Computed values

Within transition-state theory on r2SCAN+rVV10, (cyclopentadienyl)tris(dimethylamido)hafnium adsorbed on a full inhibitor layer of diethyl sulfide (bound by Et2S → C2H5S* + C2H5*; 2.7 per nm²) on W (110), bare (1.48 nm² supercell, gas pressure 10 Pa) (remark: not checked against measurements; with estimated vibrations) is found to have a log10 θ<sub>eq</sub> of the intact molecule at 250 °C, neglecting reactions of -8.6.
Within transition-state theory on r2SCAN+rVV10, W(CO)6 adsorbed on a full inhibitor layer of (dimethylamino)trimethylsilane (bound by SiMe3(NMe2) + H* → SiC3H9* + C2H7N; 2.8 per nm²), less one molecule per cell, on non-crystalline SiO<sub>2</sub> with 4.1 surface OH groups per square nanometer (1.45 nm² supercell, gas pressure 10 Pa) (remark: not checked against measurements; one patch of a glass that a learned potential made; the slab has a lower form; with estimated vibrations) is found to have a log10 θ<sub>eq</sub> of the intact molecule at 250 °C, neglecting reactions of -7.7.
Within transition-state theory on r2SCAN+rVV10, bis(ethylcyclopentadienyl)ruthenium adsorbed on a full inhibitor layer of methanethiol (bound by MeSH → CH3S* + ½ H2; 6.3 per nm²), less one molecule per cell, on Ru (0001), bare (1.57 nm² supercell, gas pressure 10 Pa) (remark: not checked against measurements; with estimated vibrations) is found to have a log10 θ<sub>eq</sub> of the intact molecule at 250 °C, neglecting reactions of -7.2.
Bis(cyclopentadienyl)dihydridomolybdenum adsorbed on Mo (110), bare (1.12 nm² supercell, gas pressure 10 Pa) was studied in transition-state theory on optB88-vdW//r2SCAN+rVV10 (remark: not checked against measurements; the adsorbed molecule has a nearly broken bond), where its log10 θ<sub>eq</sub> of the intact molecule at 250 °C, neglecting reactions equals 0.0.